Simulation summary

We ran DFT (r2SCAN) on AuAgRb2Cl5F in Fmm2, orthorhombic and found that its calculated smallest direct gap is 0.733 eV. We ran DFT (r2SCAN) on intermetallic Ag3Al5 in Cm, monoclinic (+2% (001) biaxial strain, out-of-plane dimension fixed) and found that its mean nearest-neighbor separation is 2.778 Å, its shortest bond length from Ag to its first coordination sphere is 2.745 Å and its longest Ag bond length in the first coordination shell is 2.985 Å. When intermetallic Ta5Nb3Mn4In4 in I4mm, tetragonal is calculated with DFT (LDA), the N(E) within ~0.4 eV of EF is 0.703 states/eV per atom. When Zn3Hg3Se4Te2 in Cm, monoclinic (+1.6% biaxial strain parallel to (100)) is calculated with DFT (PBEsol), the volume is 27.8 Å³/atom. When the hafnium zirconium vanadium selenide HfZrV2Se8 in P2/m, monoclinic (under 4 GPa pressure) is calculated with r2SCAN+D3(BJ), the N(E) within ~0.4 eV of EF is 0.392 states/eV per atom, the spin polarization around the Fermi energy is 65.04 % and the largest atomic spin magnetic moment is 1.421 Bohr magnetons. We ran r2SCAN+D3(BJ) on the vanadium tin platinum sulfide VSnPtS6 in Cm, monoclinic and found that its lattice parameter along the a axis is 12.75 Å, its b-axis lattice constant is 3.514 Å, its c-axis length is 8.213 Å, its volumetric mass density is 5.153 g/cm3, its mean nearest-neighbor separation is 2.405 Å and its β angle of the conventional unit cell is 102.6 deg. When B7NP6 in I-4m2, tetragonal (-1.5% biaxial strain parallel to (001)) is calculated with DFT (r2SCAN), the ε⊥ (normal to the (001) plane) is 0.644 %. We ran SevenNet-l3i5 (machine-learned potential) on LiEuTeF in P4/nmm, tetragonal and found that its lowest zone-center optical phonon frequency (negative if imaginary) is 50.00 cm-1. We ran DFT (r2SCAN) on the yttrium rhodium hydride YRhH6 in R-3m, rhombohedral (under uniaxial strain of -3% in the [0001] direction) and found that its energy relative to the unstrained structure is 2.926 meV atom⁻¹ and its uniaxial stress (tension positive) is -3.581 GPa. We ran DFT (PBEsol) on TaCo2Al in Fm-3m (-2% biaxial strain in the (110) plane) and found that its volumetric mass density is 10.88 g/cm3, its mean nearest-neighbor separation is 2.496 Å, its shortest bond length from Co to its first coordination sphere is 2.493 Å, its longest Co bond length in the first coordination shell is 2.563 Å and its ε⊥ (normal to the (110) plane) is 1.506 %. We ran DFT (PBEsol) on SnMg2SiN4 in I-4, tetragonal (-3% biaxial strain parallel to (001)) and found that its energy relative to the unstrained structure is 11.08 meV atom⁻¹ and its average in-plane stress (tensile positive) is -5.099 GPa. We ran PET-OMat-S (machine-learned potential) on Li2NaKRb4Te4 in I-42m, tetragonal (lattice parameters set to Rb4NaAgLi2Te4 values) and found that its c44 is 6.34 GPa, its Voigt-Reuss-Hill Poisson ratio ν_VRH is 0.339, its polycrystalline longitudinal sound velocity is 3.018 km/s, its polycrystalline transverse sound velocity is 1.490 km/s and its elastic Debye temperature θD is 152.8 K. We ran hybrid DFT (HSE06) on ordered AlAs0.5Sb0.5 in Aem2, orthorhombic and found that its calculated smallest direct gap is 1.685 eV. We ran hybrid DFT (HSE06) on Sc2LiAgTe4 in Ima2 and found that its calculated smallest direct gap is 1.101 eV. When the cesium chromium selenide CsCrSe2 in R-3m, rhombohedral is calculated with DFT (r2SCAN), the enthalpy of formation is -1.07 eV/atom. We ran MACE-MPA-0 (machine-learned potential) on Mg6Te5Se in C2/m, monoclinic and found that its volume is 25.7 Å³/atom.